At the r2SCAN+rVV10 with HSE06 band edges level, Cmcm YGe(001) on P63mc ZnO(10-10) (remark: this method failed a lab check: a barrier's change between two metals on one substrate) shows an Ec − EF at the interface of -0.0945 eV and an EF − Ev at the interface of 2.62 eV.

At the r2SCAN with HSE06 band edges level, V in contact with AlP (001) (remark: this method failed a lab check: a barrier's change between two contacts on one III–V crystal; this method failed a lab check: a barrier's change between two nitrides or other such compounds on Si or Ge) shows an Ec − EF at the interface of 0.724 eV and an EF − Ev at the interface of 1.53 eV.

At the r2SCAN+rVV10 with HSE06 band edges level, R-3m Sb(0001) on P21/c TaON(100) (remark: this method failed a lab check: a barrier's change between two metals on one substrate) shows an Ec − EF at the interface of 0.305 eV and an EF − Ev at the interface of 2.77 eV.

At the r2SCAN+rVV10 with HSE06 band edges level, a Nb₂AlC (0001)/AlInP₂ (112) [zincblende (110)] stack (remark: this method failed a lab check: a barrier's change between two metals on one substrate) shows an Ec − EF at the interface of 0.624 eV and an EF − Ev at the interface of 1.56 eV.

According to r2SCAN+rVV10 with HSE06 band edges, monolayer MoSSe (Se side down) on TiN(100) (remark: this method failed a lab check: a barrier's change between two contacts, against spectra) has an Ec − EF at the interface of 0.267 eV and an EF − Ev at the interface of 1.68 eV.

At the r2SCAN+rVV10 with HSE06 band edges level, a NdS (100)/NaYS₂ (101̄4) stack (remark: this method failed a lab check: a barrier's change between two metals on one substrate; 4f levels left out) shows an Ec − EF at the interface of 0.233 eV and an EF − Ev at the interface of 2.95 eV.

At the r2SCAN+rVV10 with HSE06 band edges level, Bi(0001) on BaO-ended BaZrO3(001) (cubic perovskite structure) shows an Ec − EF at the interface of 2.60 eV.

According to r2SCAN+rVV10 with HSE06 band edges, Fm-3m Ag(110) on R-3m CaCN2(11-20), fit 3 (remark: this method failed a lab check: a barrier's change between two metals on one substrate) has an Ec − EF at the interface of 2.62 eV and an EF − Ev at the interface of 2.24 eV.

According to r2SCAN+rVV10 with HSE06 band edges, Li(110) on Sr-ended SrZrO3(101) (orthorhombic perovskite structure) has an Ec − EF at the interface of 1.20 eV.

According to r2SCAN+rVV10 with HSE06 band edges, a Nb₂AlC (0001)/GaGeTe (0001) stack (remark: this method failed a lab check: a barrier's change between two metals on one substrate) has an Ec − EF at the interface of 0.446 eV and an EF − Ev at the interface of 0.358 eV.

According to r2SCAN with hybrid band edges, amorphous La0.9Hf0.1O1.55 on GaN (remark: a learned potential made the glass; this method failed a lab check: barrier for electrons) has a CBO (La₀.₉Hf₀.₁O₁.₅₅ relative to GaN) of 1.79 eV.

At the r2SCAN+rVV10 with HSE06 band edges level, a Co₂Si (001)/Fe₂O₃ (011̄2) stack (remark: this method failed a lab check: a barrier's change between two metals on one substrate) shows an Ec − EF at the interface of 1.13 eV and an EF − Ev at the interface of 2.32 eV.

At the r2SCAN with HSE06 band edges level, Cd in contact with Cd₂SeTe (001) (remark: this method failed a lab check: a barrier's change between two contacts on one III–V crystal; this method failed a lab check: a barrier's change between two nitrides or other such compounds on Si or Ge) shows an Ec − EF at the interface of -0.161 eV and an EF − Ev at the interface of 1.26 eV.

At the r2SCAN+rVV10 with HSE06 band edges level, ML SnSe contacted by Co (0001) (remark: the sheet didn't stay whole; this method failed a lab check: a barrier's change between two contacts, against spectra) shows an Ec − EF at the interface of 0.702 eV and an EF − Ev at the interface of 0.843 eV.

At the r2SCAN+rVV10 with HSE06 band edges level, ML GeSe contacted by Sb (0001) (remark: this method failed a lab check: a barrier's change between two contacts, against spectra) shows an Ec − EF at the interface of 0.995 eV and an EF − Ev at the interface of 0.875 eV.

At the r2SCAN+rVV10 with HSE06 band edges level, Cu(001) on ZrO2(100) (polar orthorhombic hafnia structure) shows an Ec − EF at the interface of 1.37 eV. Experiment gives Cu on ZrO2 a Schottky barrier for electrons of 3.25 eV (ALD film on (100) Si, internal photoemission).

According to r2SCAN+rVV10 with HSE06 band edges, a PtGe₂ (010)/Si₂N₂O (100) stack (remark: this method failed a lab check: a barrier's change between two metals on one substrate) has an Ec − EF at the interface of 3.65 eV and an EF − Ev at the interface of 3.00 eV.

At the r2SCAN+rVV10 with HSE06 band edges level, Fm-3m LaS(100) on P4/nmm AgLaOS(102) (remark: this method failed a lab check: a barrier's change between two metals on one substrate) shows an Ec − EF at the interface of -0.0563 eV and an EF − Ev at the interface of 2.45 eV.

According to r2SCAN+rVV10 with HSE06 band edges, a Na (110)/BAs (110) stack (remark: this method failed a lab check: a barrier's change between two metals on one substrate) has an Ec − EF at the interface of 1.09 eV and an EF − Ev at the interface of 0.668 eV.

According to r2SCAN+rVV10 with HSE06 band edges, Cmc21 WP2(010) on P63/mmc InSe(0001) (remark: this method failed a lab check: a barrier's change between two metals on one substrate) has an Ec − EF at the interface of 0.237 eV and an EF − Ev at the interface of 0.885 eV.

According to r2SCAN with HSE06 band edges, TiGe₂ in contact with CdZnTe₂ (001) (remark: this method failed a lab check: a barrier's change between two contacts on one III–V crystal; this method failed a lab check: a barrier's change between two nitrides or other such compounds on Si or Ge) has an Ec − EF at the interface of 0.522 eV and an EF − Ev at the interface of 0.955 eV.

At the r2SCAN+rVV10 with HSE06 band edges level, a body-centered cubic W (110)/MgCN₂ (011̄2) stack (remark: this method failed a lab check: a barrier's change between two metals on one substrate) shows an Ec − EF at the interface of 1.96 eV and an EF − Ev at the interface of 3.07 eV.

According to r2SCAN+rVV10 with HSE06 band edges, a TiSe₂ (0001)/AlF₃ (0001) stack (remark: this method failed a lab check: a barrier's change between two metals on one substrate) has an Ec − EF at the interface of 1.93 eV and an EF − Ev at the interface of 8.82 eV.

At the r2SCAN with HSE06 band edges level, GdSi₂ in contact with SiGe (110) (remark: 4f levels left out) shows an Ec − EF at the interface of 0.910 eV and an EF − Ev at the interface of 0.124 eV.